Relaxed structures from a DFT study of C on N's site next to C on N's site in AlN (P63mc)

They can include metastable forms, forms that only their symmetry keeps from distorting, and reference structures, such as a clean host or a free molecule. Many lattices were held, and may come from another functional. Learned potentials proposed many of the starting structures, and made any amorphous part.

A supercell with the defect (80 Al, 2 C and 78 N atoms, charge +3, net moment 1 μB), relaxed in HSE06:
160
Lattice="-12.4285 0 0 6.2142 -5.3817 9.9579 -1.5536 13.4542 0" pbc="T T T"
Al -4.669 4.482 0.001
Al -6.21 7.146 -0.001
Al -3.106 7.143 0.012
Al -9.32 7.172 0.045
Al -10.885 9.866 0.01
Al -7.757 9.867 0.013
Al -12.412 12.542 0.039
Al -6.23 12.543 0.041
Al -4.682 9.766 0.059
Al -1.532 9.766 0.057
Al -3.107 12.275 0.081
N -0.03 1.771 1.848
N -10.888 -0.886 1.912
N -7.767 -0.885 1.885
N -4.647 -0.885 1.914
N -1.554 -0.928 1.917
N -9.333 1.788 1.889
N -6.201 1.786 1.89
N -3.08 1.775 1.851
N -10.887 4.45 1.887
N -7.766 4.453 1.892
N -4.653 4.466 1.901
N -1.553 4.472 1.894
N -6.192 7.159 1.895
N -3.106 7.156 1.911
N -0.023 7.162 1.891
N -4.653 9.84 1.936
N -1.561 9.84 1.934
N -10.893 9.883 1.932
N -7.75 9.883 1.935
N -9.323 7.193 2.111
Al -10.961 6.22 2.45
Al -10.881 0.9 2.493
Al -7.767 0.909 2.483
Al -4.654 0.901 2.498
Al -1.556 0.87 2.498
Al -9.324 3.574 2.493
Al -6.204 3.571 2.498
Al -3.098 3.582 2.495
Al -0.018 3.57 2.495
Al -7.685 6.219 2.452
Al -4.644 6.258 2.504
Al -1.567 6.262 2.503
Al -6.193 8.943 2.49
Al -3.107 8.941 2.521
Al -0.021 8.945 2.488
Al -9.322 9.07 2.452
Al -4.674 11.639 2.517
Al -1.541 11.639 2.514
Al -10.88 11.706 2.47
Al -7.762 11.707 2.473
N -9.332 -1.729 4.349
Al -9.323 7.17 4.313
N -3.109 -1.792 4.407
N 0 -1.792 4.403
N -6.203 -1.727 4.354
N -7.768 0.927 4.382
N -4.646 0.928 4.389
N -1.555 0.901 4.387
N 1.539 0.928 4.383
N -9.324 3.607 4.395
N -6.218 3.6 4.403
N -3.102 3.587 4.392
N 0.001 3.59 4.396
N -7.746 6.271 4.376
N -4.663 6.273 4.408
N -1.549 6.273 4.407
N 1.528 6.268 4.374
N -6.184 8.951 4.374
N -3.107 8.957 4.409
N -0.03 8.951 4.373
N -9.322 9.022 4.554
Al -7.64 9.961 4.874
Al 1.426 9.961 4.875
Al -7.769 -0.86 4.956
Al -4.643 -0.855 4.982
Al -1.554 -0.891 4.993
Al 1.536 -0.858 4.974
Al -9.326 1.809 4.977
Al -6.21 1.806 4.984
Al -3.098 1.805 5.002
Al -0.01 1.801 4.997
Al -7.772 4.484 4.992
Al -4.656 4.479 4.993
Al -1.556 4.482 4.995
Al 1.554 4.482 4.992
Al -6.208 7.171 4.987
Al -3.107 7.168 4.99
Al -0.006 7.173 4.987
Al -4.64 9.867 4.984
Al -1.574 9.867 4.984
Al -9.321 9.243 6.737
N -6.119 -3.475 6.755
N 3.013 -3.476 6.756
N -3.104 -3.587 6.88
N -0.003 -3.586 6.88
N -7.77 -0.881 6.857
N -4.643 -0.855 6.884
N -1.553 -0.885 6.892
N 1.537 -0.861 6.869
N -6.212 1.802 6.89
N -3.099 1.812 6.906
N -0.008 1.805 6.897
N 3.104 1.812 6.879
N -7.786 4.52 6.902
N -4.66 4.489 6.903
N -1.551 4.493 6.903
N 1.568 4.52 6.902
N -6.248 7.183 6.894
N -3.107 7.179 6.89
N 0.036 7.184 6.894
Al -6.197 -1.731 7.435
Al 3.086 -1.732 7.437
Al -6.215 8.992 7.44
Al 0.002 8.993 7.441
Al -3.104 -1.787 7.46
Al 0 -1.785 7.459
Al -7.772 0.91 7.461
Al -4.647 0.922 7.489
Al -1.559 0.902 7.495
Al 1.549 0.915 7.47
Al -6.207 3.583 7.48
Al -3.103 3.594 7.502
Al -0.01 3.584 7.487
Al 3.106 3.585 7.496
Al -4.65 6.281 7.479
Al -1.563 6.284 7.481
Al -3.107 8.977 7.465
Al -7.652 6.218 7.623
Al 1.439 6.219 7.623
C 3.107 7.684 7.882
C 3.116 8.581 8.872
N -4.678 -4.511 9.342
N 1.57 -4.51 9.342
N -6.225 -1.809 9.337
N 3.115 -1.808 9.34
N -1.553 -4.491 9.363
N -3.113 -1.812 9.361
N 0.008 -1.805 9.362
N -4.645 0.891 9.414
N -1.572 0.886 9.418
N 1.556 0.883 9.369
N 4.66 0.878 9.361
N -6.198 3.554 9.381
N -3.106 3.579 9.432
N -0.017 3.554 9.386
N 3.107 3.559 9.393
N -4.661 6.275 9.378
N -1.552 6.275 9.38
N -7.704 6.164 9.475
N 1.49 6.164 9.475
Al -6.123 -3.548 9.948
Al -4.652 -0.914 9.947
Al -1.555 -0.927 9.949
Al -3.099 -3.596 9.95
Al -0.009 -3.592 9.951
Al 3.004 -3.54 9.956
Al 4.66 -0.903 9.955
Al -6.221 1.767 9.953
Al -3.107 7.177 9.951
